DFT results

| Compound | System | Functional | Remark | Quadrupole coupling C_Q of ¹⁷O [MHz] | Field-gradient asymmetry η |
|---|---|---|---|---|---|
| amorphous InGaZnO4 | O atom (bonded to 2 Ga and 1 Zn; 2.85 Å from the defect) at interstitial H (charge +1; as a hydroxyl; nearest metals In at 2.4 Å, Zn at 2.5 Å, Zn at 2.6 Å, In at 2.6 Å and Ga at 2.7 Å) | r2SCAN | such values missed their lab check; a learned potential made the glass | 5.28 | 0.80 |